Computed values

Pt2Al3 in P-3m1, unsupported 1.48-nm-thick nanosheet with (01-12) faces, made, number of atomic layers: 21, T: 300 K, transport axis: [01-1-1] by r²SCAN (remark: not checked against measurements) => width-normalised Sharvin conductance G_Sh/W 5.62 G₀/nm, specific ballistic conductance G_b/A 0.294 ×10¹⁵ S/m², (G_bal/A)/(G_bal/A)_bulk 0.668, bulk-normalized conductivity (CRTA, same τ as bulk) 0.345
Si dangling bond back-bonded to three C atoms near the Al2O3/4H-SiC(0001) interface, 0.9 Å into the 4H-SiC from interface 1, the Si face, (0001), of 4H-SiC against Al2O3, total charge -1, reaction: among the atoms of Si-H + H in a bond of the channel, a step that breaks C-H, Si-H, O-Al and Al-O and forms Si-C, Si-H, O-Al, Al-O, Al-H, Al-O, O-Al and Al-H by HSE06 (remark: one path at one site in one model; a more direct path may be much lower; more than one step, with one saddle converged; not checked against measurements) => ΔE‡ (forward) 1.01 eV, reverse activation energy 3.46 eV